Calculations on monoclinic ordered Al₁.₅Ga₀.₅Se₃ in Cm with PBEsol+D3(BJ) (remark: doubtful) yield a m_e* of 0.40 m0.
With rev-vdW-DF2, we obtain for a two-dimensional crystal of monoclinic Hf₄S₁₀Sn in C2/m (1 ML) a m_e* of 0.41 m0.
Calculations on orthorhombic Mg₂O₈Sn₅Zn in Pmm2 with r²SCAN+rVV10 yield a m_e* of 0.55 m0.
With HSE06+D3, we obtain for rhombohedral BiSiTe₃ in R-3 a m_e* of 0.15 m0.